Computed values

We ran r2SCAN+rVV10 on PuSn2Sb (P4/mmm) and found that its magnitude of the Pu spin magnetic moment with spin-orbit coupling is 4.97 μ_B. When O6ScTaV2 (R3, #146) is calculated with r2SCAN+U, the magnitude of the V spin magnetic moment with spin-orbit coupling is 2.11 μ_B. We ran r2SCAN meta-GGA on Cs2LaO6Pu (Fm-3m, #225) and found that its magnitude of the Pu spin magnetic moment with spin-orbit coupling is 1.11 μ_B. When Ni9PdPt2 (P4/mmm, #123) is calculated with r2SCAN meta-GGA, the magnitude of the Ni spin magnetic moment with spin-orbit coupling is 0.91 μ_B, the magnitude of the Pd spin magnetic moment with spin-orbit coupling is 0.30 μ_B, the magnitude of the Pt spin magnetic moment with spin-orbit coupling is 0.37 μ_B and the net spin magnetisation including spin-orbit coupling is 8.58 μB per formula unit. We ran r2SCAN meta-GGA on FePt3 (Pmmn, #59) and found that its magnitude of the Fe spin magnetic moment with spin-orbit coupling is 3.48 μ_B, its magnitude of the Pt spin magnetic moment with spin-orbit coupling is 0.37 μ_B and its net spin magnetisation including spin-orbit coupling is 4.43 μB per formula unit. We ran r2SCAN+U+rVV10 on CsMgVI6 (C2) and found that its magnitude of the V spin magnetic moment with spin-orbit coupling is 2.02 μ_B and its net spin magnetisation including spin-orbit coupling is 2.01 μB per formula unit. When F22RaRu2Xe5 (Fmmm, #69) is calculated with r2SCAN meta-GGA, the magnitude of the Ru spin magnetic moment with spin-orbit coupling is 1.61 μ_B and the net spin magnetisation including spin-orbit coupling is 5.98 μB per formula unit. When Br4INi (C2/c, #15) is calculated with r2SCAN+U+rVV10, the magnitude of the Ni spin magnetic moment with spin-orbit coupling is 1.53 μ_B, the magnitude of the I spin magnetic moment with spin-orbit coupling is 0.19 μ_B and the net spin magnetisation including spin-orbit coupling is 1.15 μB per formula unit.